PBEsol predicts that InYNa2O4 in P2/m (in the unit cell of Na2YBiO4) (remark: without LO-TO splitting) has a top optical phonon of 468 cm-1.

PET-OMAD-S (machine-learned potential) gives Ir2Zr2Ca in I4/mmm an energy of formation of -0.66 eV/atom.

EAM (force field) gives AuMoZr2 in Fm-3m ((001) in-plane biaxial strain of +3%) an energy relative to the unstrained cell of 3.601 meV/atom and a mean in-plane stress, positive in tension of 1.238 GPa.

PET-OMat-S (machine-learned potential) gives SnNi2Ag in P4/mmm a bulk modulus of 131 GPa.

PBEsol+DMFT gives RhCaSi in P4/nmm a largest lasting moment of a d shell in the paramagnet of 0.036 μB, a largest instantaneous moment of a d shell of 1.134 μB and a mass enhancement of the quasiparticles of 1.024.

BEEF-vdW predicts that Zr5VAu2 in P-4m2 (remark: not the ground state) has a net moment of 0.12 μB/atom.

r2SCAN gives AgKTe in P6_3/mmc a volume of 31.8 Å³/atom.

r2SCAN gives Ag3CdPt6 in Pm a density of states within about 0.2 eV of the Fermi level of 0.554 states/eV per atom.